DFT results

formula; space group; case; theory; result
t-HfO2; -; -1% biaxial strain in the (001) plane; PET-OMat-S (machine-learned potential); "energy relative to the unstrained cell 4.052 meV/atom; mean in-plane stress, positive in tension -5.846 GPa"
4H-Ge; P63/mmc; +1.8% shear strain between [1-100] and [11-20]; Tersoff (force field); "energy relative to the unstrained cell 1.343 meV/atom; shear stress 1.050 GPa"